Q: What does DFT (r2SCAN) give for scandium monogermanide (ScGe) (space group Cmcm, orthorhombic) (remark: not checked against measurements)?
A: The a-axis Drude plasma energy squared is 5.08 eV², the squared Drude plasma frequency (ħω_p)² along b is 9.37 eV² and the squared Drude plasma frequency (ħω_p)² along c is 33.1 eV².

Task: estimate the HSE06-D3(BJ)//r²SCAN+rVV10 result for the reaction Si3H8(g) → Si2H5* + SiH3* (dissociative adsorption; Si2H5 goes to the Ge atom and SiH3 to the Si atom) at the two atoms of one dimer (bare Si and bare Ge) on Si(001)-(2×1):H surface, apart from the reacting sites (surface cell area 2.36 nm²) (remark: r2SCAN+rVV10 missed its lab check on barriers).
Answer: Ea (relative to the adsorbed state) 0.30 eV, apparent barrier referenced to separated reactants -0.53 eV, reverse activation barrier Ea(rev) 2.26 eV and overall reaction barrier, maximum energy rise from any state to a subsequent state 0.30 eV

Q: What does ωB97M-V//ωB97X-D3(BJ) give for the formation of NbCl4 and CH3Cl from NbCl5 and CH3 via gas-phase abstraction (remark: this method missed its lab check on transition metals' reaction enthalpies)?
A: The ΔrH(298 K) is -91.2 kJ mol⁻¹, the ΔrG(100 °C, 1 bar) is -100.0 kJ mol⁻¹, the ΔrG(200 °C, 1 bar) is -101.5 kJ mol⁻¹, the ΔrG(300 °C, 1 bar) is -102.7 kJ mol⁻¹ and the ΔrG(400 °C, 1 bar) is -103.6 kJ mol⁻¹.

Task: estimate the r²SCAN-D4/SMD//B3LYP-D4 result for the reaction of HF with GeH(OH)2–SiH3 (model compound for SiGe) that cleaves the Ge–Si linkage in aqueous solution (plus 3 explicit H2O, etchant conc. 1 M, proceeding associatively) (remark: this method missed its lab check; in ωB97M-V/SMD it lies below a neighboring minimum, so is no barrier from that side).
Answer: Gibbs activation energy ΔG‡ of TS1 measured from the separate reactants (2 H transfers with formation of the Ge-F bond, 25 °C) 37.1 kJ mol⁻¹ and Gibbs free energy of TS3 (2 H transfers) relative to the separated reactants at 25 °C 131.2 kJ mol⁻¹

Q: What does transition-state theory on HSE06-D3(BJ)//r²SCAN+rVV10 give for the reaction O-H* + InMe3 → O-InMe2* + CH4 (InMe3 = trimethylindium) on a-Al2O3 (7.2 OH/nm²) (at a gas pressure of 10 Pa, in a 1.11 nm² simulation cell) (remark: not checked against measurements; one patch of a glass that a learned potential made; the slab has a lower form; with estimated vibrations)?
A: The Arrhenius activation energy for desorption of the gaseous product at 250 °C is 0.23 eV and the log10 of the rate coefficient for desorption of the gaseous product in s⁻¹ at 250 °C is 12.5.

Q: What does r²SCAN+rVV10 give for interstitial Mo in alpha-SnO (space group P4/nmm)?
A: The shortest Mo–O bond length, q = 0 is 2.05 Å.

Q: What does r²SCAN ΔSCF on r²SCAN+rVV10 geometries give for a surface Ru atom (bonded to 9 Ru, and to Si of the adsorbate; level with the adsorbate-free surface's top heavy atom; one of 2 alike) beside intact adsorbed SiH2 on pristine Ru(0001) (adsorbed at a surface density of 0.99 × 10¹⁴ per cm²) (remark: its lab check passed, but had no case like this; partly dissociated, with a bond stretched by over 18%; at best metastable, as a reacted form is lower)?
A: The Ru 3d5/2 binding energy (referenced to the Fermi level, calibrated to one measured line) is 279.60 eV, the Ru 3d5/2 BE shift from the substrate signal is -0.40 eV, the initial-state contribution to the substrate-referenced ruthenium 3d5/2 binding-energy shift is -0.38 eV and the core-hole screening contribution to the Ru 3d5/2 BE shift relative to the substrate signal is -0.02 eV.

Task: estimate the DFT (r2SCAN) result for an O atom (bonded to 1 In and 3 Ga at 1.86 to 2.25 Å) in a-In–Ga–Zn–O with cation ratio In:Ga:Zn = 1:2:1 (quenched sample no. 3, free of defects) (remark: such values missed their lab check; a learned potential made the glass).
Answer: nuclear quadrupole coupling constant C_Q of ¹⁷O 4.51 MHz and EFG asymmetry parameter η 0.11